GaN (P63mc) with Be on 1.39% of the Ga sites (6.1×10²⁰ cm⁻³), periodic array of neutral dopants, at the undoped r2SCAN lattice, no spin-orbit coupling | r2SCAN (remark: not checked against measurements) | depth of E_F below the valence-band edge for rigid undoped-host bands with the same hole count 0.103 eV | DOS(E_F) of the pristine host under equivalent rigid-band hole doping 9.5e+21 per eV per cm³
aluminum-doped 4H-SiC (P6_3mc) with [Al_Si] = 7.6×10²⁰ cm⁻³ (1.56% of that sublattice), periodic array of neutral dopants, site beside 4 C (hexagonal), at the undoped r2SCAN lattice, site symmetry 3m, no spin-orbit coupling | HSE06 on r2SCAN geometries (remark: not checked against measurements; another form is close in energy, and other methods may prefer it) | depth of E_F below the valence-band edge for rigid undoped-host bands with the same hole count 0.139 eV | DOS(E_F) of the pristine host under equivalent rigid-band hole doping 8.2e+21 per eV per cm³
2H-WS2 (P63/mmc) with Nb on 12.5% of the W sites (2.3×10²¹ cm⁻³), bulk layered crystal, periodic array of neutral dopants, at the undoped r2SCAN+rVV10 lattice, no spin-orbit coupling | TASK on r2SCAN+rVV10 geometries (remark: not checked against measurements) | Fermi energy below the valence band edge for jellium doping of the pure host to the same hole density 0.757 eV
Si (Fd-3m) substitutionally doped with 1.5×10²¹ cm⁻³ Al (3.12 at.%), periodic array of neutral dopants, at the undoped r2SCAN lattice, no spin-orbit coupling | r2SCAN (remark: not checked against measurements) | depth of E_F below the valence-band edge for rigid undoped-host bands with the same hole count 0.396 eV | DOS(E_F) of the pristine host under equivalent rigid-band hole doping 6.3e+21 per eV per cm³
cadmium-doped InAs (F-43m) with a dopant concentration of 2.8×10²⁰ atoms/cm³ (1.56% of the indium replaced), periodic array of neutral dopants, at the undoped r2SCAN+rVV10 lattice, no spin-orbit coupling | r2SCAN (remark: not checked against measurements) | VBM position above E_F 0.113 eV | depth of the Fermi level below the CBM 0.232 eV
Ta-substituted 2H-WSe2 (P63/mmc, 3.12% of W replaced, N_Ta = 5.0×10²⁰ cm⁻³), bulk layered crystal, periodic array of neutral dopants, at the undoped r2SCAN+rVV10 lattice, no spin-orbit coupling | LAK on r2SCAN+rVV10 geometries (remark: not checked against measurements; the sampled k-points may miss some valleys) | Fermi energy below the valence band edge for jellium doping of the pure host to the same hole density 0.265 eV
beryllium-doped InAs (F-43m) with a dopant concentration of 5.6×10²⁰ atoms/cm³ (3.12% of the indium replaced), periodic array of neutral dopants, at the undoped r2SCAN+rVV10 lattice, no spin-orbit coupling | TASK on r2SCAN geometries (remark: not checked against measurements) | VBM position above E_F 0.180 eV | depth of the Fermi level below the CBM 0.868 eV
Si3Ge (P-4m2) doped with indium to 2.5×10²⁰ cm⁻³ (0.694% of the silicon sites), ordered alloy, periodic array of neutral dopants, site beside 2 Si and 2 Ge, at the undoped r2SCAN lattice, site symmetry mm2, no spin-orbit coupling | r2SCAN (remark: not checked against measurements; another form is close in energy, and other methods may prefer it) | Fermi energy below the valence band edge for jellium doping of the pure host to the same hole density 0.147 eV